First-principles data

Task: estimate the HSE06 (partly with r2SCAN force constants) + T-matrix and Boltzmann transport result for interstitial H in α-Ga2O3 (space group R-3c) (charge +1, no free-carrier scattering, 1e20 defects/cm³, averaged over directions) (remark: the same calculation in r2SCAN missed its lab check on dopants that give free carriers; the defect's scattering is probably a little low).
Answer: lattice thermal conductivity κL at 300 K with the defect modeled as a massless force-constant perturbation 13.9 W/mK

Q: What does r2SCAN+rVV10//rev-vdW-DF2 give for the step in which adsorbed CH2CH(CH)O and adsorbed O react to give adsorbed CH2CH(C)O and adsorbed OH on Mo(111) (remark: not checked against measurements)?
A: The reaction energy for separately adsorbed reactants and products is -0.15 eV.

Q: What does ωB97M-V/C-PCM//B3LYP-D4 give for the aqueous cleavage of the Ti-N bond of Ti(NH2)3-NHTi(NH2)3 (a cluster model of a nitrogen-rich nitride of Ti) by HO2⁻ (keeping its O-O bond) (3 extra explicit H2O, [etchant] = 1 M, direct route, no adduct) (remark: this method missed its lab check; the change with temperature is unreliable; the metal has fewer neighbors than in many solids, so may react far more easily than its film; the metal may hold too few waters; ωB97M-V's barriers on metals are below measured ones; forms with a further bridge, which can be much lower, were left out)?
A: The common logarithm of the transition-state theory (TST) rate per bond per second in 1 molar etchant at 80 °C is 10.9.

Q: What does RPBE//rev-vdW-DF2 give for the step in which adsorbed CH3NC(CH3)NCH2 and adsorbed O react to give adsorbed CH3NC(CH3)NCH and adsorbed OH on Ru(10-15)?
A: The E_act vs. separately adsorbed reactants is 1.97 eV.

Task: estimate the r2SCAN+rVV10 result for the band of the bend of OH bonded to two Al and Mo (the 2nd highest in wavenumber of 4 such; one mode per cell) at the reacting site after the step O-H* + MoOCl4 → O-MoOCl3* + HCl on surface-hydroxylated α-Al2O3(0001) with bridge-bonded OH at an areal density of 15.3 nm⁻² (1.4 nm² surface cell) (remark: such values missed their lab check in r2SCAN+rVV10; the product may have lower forms).
Answer: vibrational frequency in the harmonic approximation 1055 cm^-1 and harmonic band position after H → D exchange 790 cm^-1

Task: estimate the RPBE on rescaled r2SCAN geometries result for a freestanding 0.57-nm-thick (110)-oriented thin film of CuAl2 intermetallic (space group I4/mcm, no. 140) (5-layer slab, Al-terminated on both sides, outermost Al–Al interlayer spacing 1.35 Å before relaxation, ordered H adlayer on the top surface at 4.9 atoms/nm², transport along [1-1-1] at 300 K) (remark: not checked against measurements).
Answer: Sharvin conductance per unit width with EF shifted by -0.2 eV 4.75 G₀/nm, Sharvin conductance per unit width with EF shifted by -0.1 eV 5.84 G₀/nm, Sharvin conductance per unit width with EF shifted by +0.1 eV 5.27 G₀/nm and Sharvin conductance per unit width with EF shifted by +0.2 eV 4.26 G₀/nm

Q: What does CCSD(T)//ωB97X-D3(BJ) give for gaseous Hf(MeCp) (name: (methylcyclopentadienyl)hafnium) (remark: not checked against measurements; spin-contaminated)?
A: The vertical ionization energy is 6.09 eV and the vertical electron affinity EA_v is 0.27 eV.

Task: estimate the ωB97M-V//ωB97X-D3(BJ) result for the gas-phase dissociative ionization e⁻ + HfF3 → HfF2⁺ + F + 2 e⁻ (remark: not checked against measurements).
Answer: thermochemical threshold at 0 K 14.35 eV

Task: estimate the r2SCAN meta-GGA result for substitutional N at the O site in a-InGaZnO with In:Ga:Zn = 1:3:2 (averaged over sites, Fermi level at EC, chemical potentials from ½N2 and ½O2) (remark: a learned potential made the glass; not checked against measurements, and a related check on crystals missed).
Answer: energy of formation for charge state +1 5.70 eV and energy of formation for charge state -1 3.78 eV

Q: What does r2SCAN+rVV10 give for one Ne atom on free-standing monolayer 1H-MoS2 with one Mo vacancy (in its well within the opening)?
A: The net spin moment is 0.00 μB.

Q: What does transition-state theory on CCSD(T)//PBE0-D3(BJ) give for the gas-phase reaction GeCl3(NiPr2) → GeHCl3 + iPrN=CMe2 (remark: not checked against measurements)?
A: The log10[k∞(200 °C)/s⁻¹] is -17.0, the log10[k∞(300 °C)/s⁻¹] is -11.7 and the log10[k∞(400 °C)/s⁻¹] is -8.0.

Q: What does rev-vdW-DF2 give for SiCl2F adsorbed on Mo/Si-terminated tetragonal MoSi2(110)?
A: The net QTAIM charge on the adsorbate is -0.64 e, the work function change upon adsorption at one adsorbate per 1.25 nm² is 0.56 eV and the top harmonic vibrational frequency of the adsorbed species is 830 cm^-1.

Q: What does RPBE + defect scattering theory give for Re on Ir's site in Ir (space group Fm-3m) (remark: spin-orbit coupling would change it)?
A: The residual resistivity per atomic percent in the dilute limit is 1.35 μΩ cm per at.%.

Task: estimate the r2SCAN-D4//ωB97X-D3(BJ) result for the reaction TaCl4(OCH2CF3)(g) + e⁻ → TaCl3(OCH2CF3)⁺(g) + Cl(g) + 2e⁻ (remark: not checked against measurements).
Answer: thermochemical threshold at 0 K 10.56 eV

Q: What does ωB97M-V//r2SCAN+rVV10 give for tricarbonyl(trimethylenemethane)ruthenium adsorbed on a full inhibitor layer of butylamine (bound by BuNH2 → C4H11N*; 1.7 per nm²), less one molecule per cell, on amorphous Si3N4, surface groups: 4.3 NH2/nm² + 4.3 NH/nm² (surface cell area 1.16 nm²) (remark: not checked against measurements; one patch of a glass that a learned potential made; the slab has a lower form)?
A: The E_ads of the molecule (negative = bound) is -0.81 eV.

Q: What does PBE0-D3(BJ)//ωB97X-D3(BJ) give for gaseous CH3CHF (name: 1-fluoroethyl radical) (remark: not checked against measurements)?
A: The vertical ionization energy is 8.62 eV and the vertical photodetachment energy of the anion is 0.71 eV.